Calculated properties

r2SCAN+rVV10 run on clean Mo(110), (dimethylamino)dimethyl(octyl)silane adsorbed, 1.54 nm² cell (remark: crowded by its periodic images) finished: shortest distance from the molecule's N to the surface's Mo = 2.42 Å, elongation of the molecule's most stretched Si-N bond on adsorption = 5 %, net Bader charge of the adsorbed molecule = -0.24 e